Calculated properties

Crystal	Symmetry	Theory	ΔH_f [eV/atom]
NOClF4	I4/m, No. 87	r2SCAN+D4	-0.64
ZnMgO2	P4/mmm, No. 123	r²SCAN	-2.26